Q: What does r2SCAN+SOC give for a (1 1 0)-oriented surface of palladium silicide (space group #225) (12.0 Å film)?
A: The work function is 4.82 eV.
As measured, Pd2Si (P-62m) has a work function of 5.1 eV.

Task: estimate the r2SCAN-L result for a (1 0 1)-oriented surface of Zr-Ta-Rh compound Zr2Ta2Rh (space group #139) (13.0 Å film).
Answer: density of states within about 0.2 eV of the Fermi level 0.965 states/eV per atom